DFT results

Calculations on the recoil ejection of Hf from the surface of initially bare amorphous HfO2, then modified (O replaced by 2 Br: 2.5 per nm²) (kick along the outward normal to the Hf atom, which has 3 Hf-O and 4 Hf-Br bonds to the surface and lies 1.62 Å below the highest atom, 1.19 nm² cell at 0 K, one trajectory after a recoil of 12.24 eV, the departing fragment being the kicked atoms with any ligands that hung on them, less any that have broken away) with r2SCAN molecular dynamics (remark: may be off, as the trajectory didn't conserve energy well; a learned potential made the glass) yield a force pulling the departing fragment back at t = 15.48 fs of 6.59 eV/Å, a force pulling the departing fragment back at t = 32.93 fs of 7.81 eV/Å, a force pulling the departing fragment back at t = 53.93 fs of 5.10 eV/Å, a force pulling the departing fragment back at t = 86.93 fs of 2.72 eV/Å, a force pulling the departing fragment back at t = 143.93 fs of 1.92 eV/Å and a force pulling the departing fragment back at t = 275.92 fs of -1.98 eV/Å. With RPBE//r2SCAN+rVV10, we obtain for the etch step (*O)SiF3 + CF3(g) → *O• + SiF3(CF3)(g) (CF3• breaking the last Si-O back bond, from the Si side; once the site has reacted with 2 HF) on amorphous SiO2 with 4.1 F/nm² (Si site with initial d(Si–F) = 1.56, 1.57, 1.57 Å and d(Si–O) = 1.60 Å, 1.45 nm² supercell) (remark: not checked against measurements; one patch of a glass that a learned potential made; one site of one small amorphous model; the surface is metastable, as it has a lower form) a pre-reaction adsorption energy, negative for a bound state of 0.38 eV and a lowest reaction energy found among the sites, separated reactants to separated products of 1.90 eV. Calculations on a Ga atom (bonded to 5 O; to 4 O without the defect; 2.74 Å from the defect) at an O vacancy with one H 6.0 Å away (charge -1; as H on metal; the missing O was bonded to 1 In and 2 Ga; the metals nearest to the vacant site are In at 2.0 Å, Zn at 2.3 Å, Ga at 2.5 Å, Ga at 3.0 Å and In at 3.1 Å) in amorphous InGaZnO_x (In/Ga/Zn molar ratio 2/3/1) with r²SCAN (remark: not checked against measurements; a learned potential made the glass; it may ionize in a larger cell; metals trap two of the electrons, and in HSE06 such forms are almost never as stable as charge +1; without the cell's charged background, about 0.2 eV higher per unit of positive charge; with the core hole its sign may differ) yield a Ga 1s BE shift (initial state only) vs. mean Ga BE of the defect-free film of 0.35 eV and a defect-induced initial-state shift in the Ga 1s binding energy of the same atom of 0.36 eV. With r²SCAN, we obtain for Zr at the Rh/TaN coincidence phase boundary, (111) plane of Rh against the Ta-terminated (0001) plane of WC-type TaN (one solute per 1.00 nm² of interface, lattice-matched at 16:13 surface cells with a 13.9° twist, mismatch strain of 1.5% and 1.5% taken up by TaN) (remark: not checked against measurements; an idealized interface, with no sites tried inside the TaN; the host has moments that may be an artifact; the conductor would break within itself first) a ΔE_seg (free surface) for a solute moving from a bulk Rh substitutional site onto the Rh fracture surface, negative if bound of -0.33 eV. Calculations on reacted AlEt3 (split into C4H10AlF (with F from the slab, on F) and C2H5 (on Si)) on (0001)-oriented β-Si3N4 with 6.0 F per nm² and 6.0 NH per nm² (adsorbate coverage of 0.67 per nm²) with r2SCAN on r2SCAN+rVV10 geometries (remark: other products may be lower) yield an adsorption-induced vacuum level shift ΔE_vac (relative to the surface without adsorbate) of 0.02 eV. With HSE06, we obtain for interstitial Cu near the interface of HfO2/SiO2 on Si(001) (model 2) (2.4 Å into the amorphous SiO2 from interface 3, the second interface of SiO2 with HfO2, bonded to 2 O at charge +1) (remark: one site in one model; shallow levels aren't counted) an equilibrium charge state for any Fermi level position in the Si gap of 1 e. With LAK on r2SCAN geometries, we obtain for Y-doped ZnO (P63mc, 1.39% of Zn sites substituted, 5.9×10²⁰ cm⁻³) (neutral dopants in a periodic supercell, undoped r2SCAN lattice parameters, without SOC) (remark: not checked against measurements) a number of free electrons per dopant atom of 1. With PBEsol ΔSCF on r2SCAN+rVV10 geometries, we obtain for a C atom (in a molecule with no bond to the surface; bonded to 3 H and C; one of 12 alike) of intact adsorbed Hf(OtBu)4 on hydroxylated (0001) surface of α-Al2O3 with a bridging OH density of 15.3 nm⁻² (adsorbate coverage of 0.73 per nm²) (remark: its lab check passed, but had no case like this) a BE(C 1s) relative to E_vac of the surface prior to adsorption (single-line experimental calibration) of 289.21 eV.